Computed values

Within r2SCAN, the rubidium palladium hydride RbPd2H in Fd-3m is found to have a me* of 0.47 m_0.

Within r2SCAN, La2WO4(TeO3)2 in C2/c is found to have a me* of 3.70 m_0.